DFT results

| compound | space group | method | theoretical E_g^dir [eV] |
|---|---|---|---|
| BiCuLa2S5 | Ima2 | r2SCAN+D4 | 1.656 |